As measured, NiMnF6 (R-3) has a Curie-Weiss temperature of 44 K (LiSbF6 type). Calculations on NiMnF6 [R-3] with r²SCAN+U fit to orders yield a magnon bandwidth by the fit to orders of 27 meV, a Curie-Weiss temperature by the fit to orders of 60 K and a spin-wave stiffness by the fit to orders of 26 meV Å².

With r²SCAN, we obtain for NaScW₂O₈ [C2/c] a net magnetic moment of 0.00 μB/atom.